DFT (r2SCAN) gives Ni₄TaTi (space group P4/mmm) (element: H) a mean binding energy of the H atoms taken up on filling of 0.16 eV. r²SCAN+rVV10 predicts that PdCs₂Br₅ (space group I4/mmm) has a magnetization M of 0.00 μB/atom. DFT (r2SCAN) gives filled skutterudite Fe₄CaSb₁₂ a formation energy from the elements of -0.08 eV per atom. a test of r²SCAN's magnetic order (no splitting calculated) predicts that ReLiO₃ (space group R3c) has an average altermagnetic spin splitting (HSE06) of 0.000 eV. r²SCAN+rVV10 gives EuB₂O₃F₂ (space group P321) a largest atom-resolved magnetic moment of 6.82 μ_B, a volume magnetization μ0M of 1.07 T and an energy gain of the FM state over the most stable alternative spin configuration of 1 meV per magnetic atom. r²SCAN+U predicts that MnBeCl₄ (space group Pc) has a largest atom-resolved magnetic moment of 4.37 μ_B, a volume magnetization μ0M of 0.00 T and an energy gain of the FM state over the most stable alternative spin configuration of -1.1 meV per magnetic atom. DFT (r2SCAN) predicts that Co2Ni2Be3Si (space group R-3m) has a formation energy from the elements of -0.46 eV per atom. DFT (r2SCAN) gives AlTiRh₂ (space group P4/mmm) a volume per atom of 14.1 A^3/atom. DFT (r2SCAN) gives ZnSr₂F₆ (space group I4/mmm) a formation energy from the elements of -3.62 eV per atom. hybrid DFT (HSE06) gives PtK₂Te₂ (space group Immm) a computed E_gap of 1.52 eV. DFT (r2SCAN) gives MoCrO₄ (space group P4̄2₁m) a magnetization M of 0.67 μB/atom. DFT (r2SCAN) predicts that PdAlSn (space group F-43m) has a formation energy from the elements of -0.49 eV per atom.